LAK on r2SCAN geometries gives a Zn atom (bonded to 4 O; 3.10 Å from the defect) at an O vacancy holding two H (charge +2; as one H on metal and a hydroxyl; the missing O was bonded to 2 Ga and 1 Zn; nearest metals Ga at 1.8 Å, Zn at 2.0 Å, Ga at 2.7 Å, Zn at 3.1 Å and Zn at 3.6 Å) in a-InGaZnO4 at a low density of 5.24 g/cm³ (remark: such values missed their lab check; a learned potential made the glass) an electric quadrupole interaction constant C_Q(⁶⁷Zn) of 39.1 MHz.
r2SCAN gives a Zn atom (bonded to 4 O at 1.97 to 2.06 Å) in amorphous oxide with a metal composition of In:Ga:Zn = 3:1:2 (defect-free quenched configuration #5) (remark: such values missed their lab check; a learned potential made the glass; the sign means little, as η is near 1) an electric quadrupole interaction constant C_Q(⁶⁷Zn) of 15.3 MHz and a quadrupole asymmetry parameter η of 0.95.